SCAN predicts that cubic Cs₆TaNbTe₈ (P-43m, no. 215) has a CBM effective mass of 0.91 m_0.